DFT results

orthorhombic Ca2ZnAs2 [Cmc21] by r2SCAN meta-GGA -> ρ 4.14 g cm⁻³, energy relative to the most stable decomposition products -69 meV/atom, atomisation energy per atom 3.44 eV/atom
monoclinic Sr2MgP2 [P21/c] by r2SCAN+rVV10 -> E_f -1.2 eV/atom